{"formula": "ScHfZr2N4", "sg": "P2/m", "case": "neutral scandium vacancy (VSc), supercell of 32 atoms", "xc": "DFT-r2SCAN", "mean outward relaxation of the nearest neighbours around the defect [Å]": 0.103, "displacement d_max of the most displaced host atom [Å]": 0.120}